the gas-phase reaction InF → In + F was studied in PBE0-D3(BJ) (remark: not checked against measurements; spin-orbit coupling is treated only roughly), where its bond dissociation enthalpy at 298 K equals 507.4 kJ/mol and its reaction entropy at 298 K and 1 bar equals 96 J/(mol K).
Within RPBE//rev-vdW-DF2, NiCp(NO) adsorbed on Al/Ni-terminated NiAl(110) (remark: the same calculation in rev-vdW-DF2 missed its lab check on binding energies) is found to have a harmonic free energy of adsorption at 10 Pa (200 °C) of 0.76 eV, a harmonic free energy of adsorption at 10 Pa (300 °C) of 1.04 eV and a harmonic free energy of adsorption at 10 Pa (400 °C) of 1.31 eV.
Within DFT (r2SCAN), substitutional Ir on the Ta site in amorphous Ta40W35Si25 (mean over sites) (remark: not checked against measurements; a learned potential made the glass; only 2 sites gave a value; sites were chosen for an easy hop of the host's atom) is found to have a binding energy to a neighbouring Ta vacancy (positive if they attract) of -0.09 eV, a barrier to hop into a neighbouring Ta vacancy of 0.98 eV and an activation energy of the vacancy hop relative to Ta's own (barrier difference less binding) of 0.13 eV.
a freestanding (112)-oriented tetragonal HfO2 (P42/nmc) thin film with a thickness of 8 cation layers (indexed on a 3.6 × 3.6 × 5.2 Å cell, with 1 HCl taken up on each face per 36 Å² cell) was studied in r²SCAN+rVV10 (remark: not checked against measurements), where its energy of the crystal that it was cut from relative to the bulk monoclinic (P21/c) phase equals 127.8 meV per cation.
PtI4⁻(g) → PtI3⁻(g) + I(g) was studied in ωB97M-V//ωB97X-D3(BJ) (remark: not checked against measurements), where its dissociation energy at 0 K equals 1.41 eV.
Within PBE0-D3(BJ)//ωB97X-D3(BJ), gaseous AsFBr2 (name: dibromofluoroarsine) is found to have a vertical ionization energy of 10.37 eV.
Within r²SCAN+rVV10//rev-vdW-DF2, ZnI2 adsorbed on the Mo(110) surface (remark: the same calculation in rev-vdW-DF2 missed its lab check; a bond is so stretched that an adsorbate may be little more than its pieces; some starts fell apart, so it may be short-lived) is found to have an adsorption energy (negative if bound) of -3.99 eV and a formation energy (against Zn(s), HI(g) and H2(g)) of -5.24 eV.
Ru(CH3C(O)CHC(CH2)O) adsorbed on Ru(10-11) was studied in optB88-vdW//rev-vdW-DF2 (remark: the same calculation in rev-vdW-DF2 missed its lab check), where its formation energy (against Ru(s), CH4(g), H2O(g) and H2(g)) equals 4.10 eV.
Within PBEsol ΔSCF on HSE06 geometries, the mean line of the regular O atoms inside the amorphous SiO2 on the channel's upper face in a stack of film of Al2O3 on SiO2-covered Si(001) (remark: one small model of the interface) is found to have a core-level O 1s binding energy (from the valence band maximum of Si, calibrated to one measured line) of 532.70 eV.
Within RPA+rSE@PBEsol//r²SCAN+rVV10, AlMe2Cl adsorbed on a free monolayer of h-BN (coverage 0.74 per nm², intact) (remark: not checked against measurements; counts from the monomer, though the vapour can be largely dimers) is found to have an adsorption energy (negative if bound) of -0.58 eV.
a cluster of 4 Cu atoms on the clean (100) surface of distorted cubic TaN (unreacted with the surface) was studied in RPBE (remark: the same calculation in r2SCAN+rVV10 missed its lab check; a soft, vacancy-free slab, unlike the real crystal), where its energy of the heaped or upright form less the flat-lying form equals 0.43 eV.
Within r²SCAN ΔSCF on r²SCAN+rVV10 geometries, a Ga atom (bonded to O and 2 C) of gaseous isopropoxodimethylgallium (GaMe2(OiPr)) (isolated molecule) (remark: its lab check passed, but lacked some of these elements; its calibration, in a metal, may not carry over) is found to have a core-level Ga 2p3/2 binding energy (from the vacuum level, calibrated to one measured line) of 1123.30 eV.
Within DD-RSH-CAM, the point defect Mo_Al in AlSb is found to have a distance from the Mo atom to its nearest neighbour, Sb (charge +1) of 2.68 Å, a displacement of the Mo atom from the lattice site (charge +1) of 0.13 Å, a distance from the Mo atom to its nearest neighbour, Sb (charge 0) of 2.70 Å, a displacement of the Mo atom from the lattice site (charge 0) of 0.08 Å, a distance from the Mo atom to its nearest neighbour, Sb (charge -1) of 2.72 Å and a displacement of the Mo atom from the lattice site (charge -1) of 0.01 Å.
Within r²SCAN+rVV10, the SiH3 adsorption complex on clean Co(0001) (coverage 1.19 per nm², intact) is found to have a shortest bond from adsorbate Si to surface Co of 2.25 Å, a shortest bond from adsorbate H to surface Co of 1.63 Å and a largest change in Si-H bond length on adsorption of 0.206 Å.
a vdW bilayer with a MoSe2 lower layer and a WSSe upper layer (inner S, central W, outer Se) stacked AbA CaC (sites lettered from the bottom, anions in capitals, strained to a common lattice) was studied in rev-vdW-DF2 (remark: not checked against measurements), where its valence band maximum relative to the vacuum above equals -4.717 eV and its conduction band minimum relative to the vacuum above equals -3.669 eV.
The point defect H_i in InP (net spin 1 μB at charge 0 and 0 μB at charge -1, in a metastable form at charge 0) was studied in hybrid DFT (HSE06) (remark: one charge is never the lowest (negative U); such values missed their lab check), where its emission width at 0 K (electron capture at charge 0) equals 0.17 eV.
Within ωB97M-V//PBE0-D3(BJ), the gas-phase reaction AlHF2 → AlHF + F (remark: not checked against measurements) is found to have a reaction enthalpy at 298 K of 659.8 kJ/mol.
A Zn atom (bonded to 3 O; to 4 O without the defect; 3.02 Å from the defect) at an O vacancy (charge 0; the missing O was bonded to 1 In, 1 Ga and 1 Zn; nearest metals Ga at 1.5 Å, In at 1.9 Å, Zn at 3.0 Å, Zn at 3.4 Å and Zn at 3.7 Å) in low-density a-InGaZnO4 model with ρ = 5.24 g·cm⁻³ was studied in DFT (r2SCAN) (remark: not checked against measurements; a learned potential made the glass; with the core hole its sign may differ), where its initial-state Zn 1s binding-energy shift (relative to its element's mean in the defect-free film) equals 0.99 eV and its initial-state Zn 1s binding-energy shift (relative to the same atom without the defect) equals 1.01 eV.
Within optB88-vdW//r²SCAN+rVV10, Mo(C6H6)2 adsorbed on a-Ta2O5 slab with 4.7 surface OH per nm² (1.27 nm² cell) (remark: not checked against measurements; a structure isn't fully relaxed; one patch of a glass that a learned potential made; the slab has a lower form) is found to have a molecular adsorption energy (negative if bound) of -1.30 eV.
A Zn atom (bonded to 4 O at 1.89 to 2.00 Å) in amorphous multicomponent oxide with In, Ga and Zn cations in a mole ratio of 5:1:3 (defect-free, quenched sample 2) was studied in HSE06 on r²SCAN geometries (remark: such values missed their lab check; a learned potential made the glass), where its quadrupole coupling C_Q of ⁶⁷Zn equals 21.4 MHz.
the reaction SiCl3N(C(CH3)(NCH(CH3)2))(CH(CH3)2)* → SiCl2N(C(CH3)(NCH(CH3)2))(CH(CH3)2)* + Cl* on Ni/Si-terminated NiSi(111) was studied in rev-vdW-DF2, where its Si-Cl distance in the transition state (breaking bond) equals 2.38 Å, its magnitude of the transition state's imaginary frequency (rigid slab) equals 121 cm-1, its net Bader charge on the adsorbate in the transition state equals -1.47 e and its zero-point correction to the forward barrier equals 0.00 eV.
The etch step Br2(g) → Br (on 1 O and 2 Sr) + Br (on 2 Sr) (Br2 breaking its Br-Br bond) on bare tetragonal SrTiO3(001), SrO-ended (1.21 nm² cell) was studied in r²SCAN+rVV10, where its zero-point correction to the activation barrier (from the start of the path) equals 0.00 eV, its zero-point correction to the transition-state energy (relative to the separated reactants) equals 0.01 eV and its zero-point correction to the reaction energy (from the separated reactants to the product) equals 0.02 eV.
Within PBE0-D3(BJ)//ωB97X-D3(BJ), e + W(O)H → O + WH+ + 2e (dissociative ionization, gas phase) (remark: not checked against measurements) is found to have a thermochemical threshold energy at 0 K of 15.03 eV.
Within PBEsol (partly with r²SCAN force constants) + T-matrix and Boltzmann transport, the point defect Be_Si in β-Si3N4 (charge -2, no free-carrier scattering, 1e20 defects/cm³, averaged over directions) (remark: the same calculation in r2SCAN missed its lab check on dopants that give free carriers; the defect's scattering is probably a little low; the change in the bonds probably reaches beyond the atoms calculated; this method makes the pure crystal's conductivity far too high) is found to have a lattice thermal conductivity at 300 K (free paths limited by boundaries to 20 nm) of 20.3 W/(m K), a lattice thermal conductivity at 300 K (free paths limited by boundaries to 100 nm) of 46.8 W/(m K) and a lattice thermal conductivity at 300 K (free paths limited by boundaries to 1000 nm) of 92.4 W/(m K).